Simulation summary

- an adlayer of MoCp on Si-terminated tetragonal MoSi2(112), 1.65 nm² cell: RPBE//rev-vdW-DF2 (remark: not checked against measurements) adsorbate formation energy averaged over the layer, 0.6 nm⁻², with chemical potentials set by Mo(s), CH₄(g) and H₂(g) 4.60 eV, adsorbate formation energy averaged over the layer, 1.2 nm⁻², with chemical potentials set by Mo(s), CH₄(g) and H₂(g) 4.54 eV, adsorbate formation energy averaged over the layer, 1.8 nm⁻², with chemical potentials set by Mo(s), CH₄(g) and H₂(g) 4.67 eV, adsorbate formation energy averaged over the layer, 2.4 nm⁻², with chemical potentials set by Mo(s), CH₄(g) and H₂(g) 4.72 eV, adsorbate formation energy averaged over the layer, 3.0 nm⁻², with chemical potentials set by Mo(s), CH₄(g) and H₂(g) 5.23 eV, adsorbate formation energy averaged over the layer, 3.6 nm⁻², with chemical potentials set by Mo(s), CH₄(g) and H₂(g) 5.59 eV
- layer of adsorbed CH₃O on Si-terminated ZrSi₂(021) (lattice parameters c < a < b), surface cell area 0.92 nm²: RPBE//rev-vdW-DF2 (remark: not checked against measurements) adsorbate formation energy, averaged over all adsorbates at 1.1/nm², with respect to CH₄(g), H₂O(g) and H₂(g) 0.24 eV, adsorbate formation energy, averaged over all adsorbates at 3.3/nm², with respect to CH₄(g), H₂O(g) and H₂(g) 0.44 eV
- Pt(111) bearing a layer of Pt adatoms, surface cell area 1.29 nm²: rev-vdW-DF2 (remark: not checked against measurements; at best metastable in rev-vdW-DF2; lies above a mixture of thinner and denser layers in rev-vdW-DF2) average formation energy per adsorbate at a coverage of 15.5 nm⁻², relative to bulk Pt 0.09 eV
- rhodium (111) substrate carrying an adsorbed layer of atomic phosphorus, surface cell area 1.01 nm²: r²SCAN+rVV10//rev-vdW-DF2 (remark: the slab's lower magnetic state isn't used) mean formation energy per adsorbate at 1.0 per nm², against PH₃(g) and H₂(g) -2.42 eV, mean formation energy per adsorbate at 4.0 per nm², against PH₃(g) and H₂(g) -2.37 eV, mean formation energy per adsorbate at 6.0 per nm², against PH₃(g) and H₂(g) -2.30 eV, mean formation energy per adsorbate at 7.9 per nm², against PH₃(g) and H₂(g) -2.13 eV, mean formation energy per adsorbate at 9.9 per nm², against PH₃(g) and H₂(g) -1.82 eV, mean formation energy per adsorbate at 11.9 per nm², against PH₃(g) and H₂(g) -1.51 eV
- C5H5 adsorbate layer on the molybdenum (110) surface, surface cell area 1.75 nm²: r²SCAN+rVV10//rev-vdW-DF2 (remark: not checked against measurements) mean formation energy per adsorbate at 0.6 per nm², against CH₄(g) and H₂(g) 3.98 eV, mean formation energy per adsorbate at 1.1 per nm², against CH₄(g) and H₂(g) 4.00 eV, mean formation energy per adsorbate at 1.7 per nm², against CH₄(g) and H₂(g) 4.05 eV, mean formation energy per adsorbate at 2.3 per nm², against CH₄(g) and H₂(g) 4.10 eV, mean formation energy per adsorbate at 2.9 per nm², against CH₄(g) and H₂(g) 4.17 eV, mean formation energy per adsorbate at 3.4 per nm², against CH₄(g) and H₂(g) 4.38 eV
- Ni/Si-terminated NiSi(111) with an adlayer of F atoms, surface cell area 1.16 nm²: rev-vdW-DF2 (remark: not checked against measurements; the surface itself rearranges; may be far too high, as forms that rebuild the surface were set aside) average formation energy per adsorbate with respect to F₂ gas, 13.8 adsorbates/nm² -3.70 eV
- overlayer of CHC on Si-terminated MnP-type RhSi(011) (axes b < a < c), surface cell area 1.58 nm²: rev-vdW-DF2 (remark: not checked against measurements; the surface itself rearranges) mean formation energy per adsorbate at 6.3 per nm², against CH₄(g) and H₂(g) 3.76 eV, mean formation energy per adsorbate at 10.7 per nm², against CH₄(g) and H₂(g) 4.02 eV
- NH adsorbed on PtSi(011) with Si termination (axes b < a < c), surface cell area 1.58 nm²: RPBE//rev-vdW-DF2 (remark: not checked against measurements; the surface itself rearranges; at best metastable in rev-vdW-DF2; lies above a mixture of thinner and denser layers in rev-vdW-DF2; may be far too high, as forms that rebuild the surface were set aside) mean formation energy per adsorbate at 12.7 per nm², against NH₃(g) and H₂(g) 0.91 eV